DFT results

When MnFe2 (Fmmm) (applied [001]–[100] shear of +1.5%) is calculated with PBEsol, the DOS near EF (about ±0.2 eV) is 1.186 states/eV per atom, the average Fermi velocity is 2.922 10⁵ m/s, the spin polarisation of the electronic states near the Fermi level is 48.38 % and the highest spin moment of any atom is 2.181 μB. When PbSi4Ge5 (I-4m2) ((001)-plane biaxial strain: +1%) is calculated with revTPSS, the DOS near EF (about ±0.2 eV) is 0.051 states/eV per atom. When ordered Hf0.5Ti0.5N (P4/mmm) (under 10 GPa pressure) is calculated with PBE, the DOS near EF (about ±0.2 eV) is 0.377 states/eV per atom and the average Fermi velocity is 7.905 10⁵ m/s. When HfPdSe4 (P2/m) (+1% biaxial strain in the (100) plane) is calculated with PBE, the DOS near EF (about ±0.2 eV) is 0.217 states/eV per atom. We ran r2SCAN on Ta4Mo2RuCo (R-3m) (+2% biaxial strain in the (0001) plane) and found that its DOS near EF (about ±0.2 eV) is 0.342 states/eV per atom, its spin polarisation of the electronic states near the Fermi level is 41.73 % and its highest spin moment of any atom is 1.504 μB. We ran PBE+D2 on MoP (P-6m2) and found that its DOS near EF (about ±0.2 eV) is 0.399 states/eV per atom and its average Fermi velocity is 6.098 10⁵ m/s. We ran r2SCAN on RbN2 (I4/mmm) ((100)-plane biaxial strain: +0.75%) and found that its DOS near EF (about ±0.2 eV) is 0.668 states/eV per atom, its average Fermi velocity is 3.268 10⁵ m/s, its elastic strain energy is 0.231 meV per atom and its average of the two in-plane principal stresses (tension taken as positive) is 0.302 GPa. When TiMoN (I-4m2) is calculated with r2SCAN, the DOS near EF (about ±0.2 eV) is 0.487 states/eV per atom. We ran PBEsol on ordered Nb0.25Ta0.75P (Pm) (under uniaxial strain of +2.4% in the [100] direction, other dimensions fixed) and found that its DOS near EF (about ±0.2 eV) is 0.365 states/eV per atom, its elastic strain energy is 7.532 meV per atom and its uniaxial stress σ (positive in tension) is 6.048 GPa. We ran PBE+D3(BJ) on CrVS4 (P2/m) ((001)-plane biaxial strain: +2%) and found that its DOS near EF (about ±0.2 eV) is 0.627 states/eV per atom, its spin polarisation of the electronic states near the Fermi level is -7.48 %, its highest spin moment of any atom is 2.102 μB, its elastic strain energy is 5.722 meV per atom and its average of the two in-plane principal stresses (tension taken as positive) is 2.564 GPa. When IrCuAl (Fmmm) is calculated with PBE, the DOS near EF (about ±0.2 eV) is 0.491 states/eV per atom. When Co2NiAl6 (P-3m1) (in the Co2NiSi6 lattice) is calculated with PBE, the DOS near EF (about ±0.2 eV) is 0.504 states/eV per atom. When Li4Au2GaPb (R3m) (ε_biax = -3% in the (10-10) plane, all other strains zero) is calculated with PBEsol, the DOS near EF (about ±0.2 eV) is 0.268 states/eV per atom. We ran r²SCAN+rVV10 on ZrGa2-type TiAl2 (under uniaxial strain of +2.4% in the [100] direction, other dimensions fixed) and found that its DOS near EF (about ±0.2 eV) is 0.428 states/eV per atom. We ran PBEsol on Ta2TiVB4 (P2/m) (in the Ta2TiVC4 lattice) and found that its DOS near EF (about ±0.2 eV) is 0.251 states/eV per atom. We ran LDA on NbSeTe (P-6m2) and found that its DOS near EF (about ±0.2 eV) is 1.076 states/eV per atom. We ran LDA on Cu3Au-type TiZn3 and found that its DOS near EF (about ±0.2 eV) is 0.749 states/eV per atom and its average Fermi velocity is 3.677 10⁵ m/s. We ran PBEsol on RuTiCN (P63mc) and found that its DOS near EF (about ±0.2 eV) is 0.452 states/eV per atom. We ran PBEsol on PbSrFeBiO6 (F-43m) (remark: not the ground state; doubtful) and found that its DOS near EF (about ±0.2 eV) is 0.208 states/eV per atom and its spin polarisation of the electronic states near the Fermi level is -82.03 %. When VNb2CN2 (P3m1) is calculated with r²SCAN+rVV10, the DOS near EF (about ±0.2 eV) is 0.542 states/eV per atom. We ran WC on TaW2Mo (P2/m) (-1% uniaxial strain parallel to [010]) and found that its DOS near EF (about ±0.2 eV) is 0.378 states/eV per atom and its average Fermi velocity is 7.780 10⁵ m/s. When TiPt2Pd (P4mm) (in the TiCo2Pd lattice) is calculated with SCAN (remark: doubtful), the DOS near EF (about ±0.2 eV) is 0.853 states/eV per atom and the highest spin moment of any atom is 0.351 μB. When SnBiSbSe4 (R3m) is calculated with PBEsol, the DOS near EF (about ±0.2 eV) is 0.314 states/eV per atom. When indium monotelluride (Fm-3m) is calculated with r2SCAN, the DOS near EF (about ±0.2 eV) is 0.466 states/eV per atom and the average Fermi velocity is 9.704 10⁵ m/s.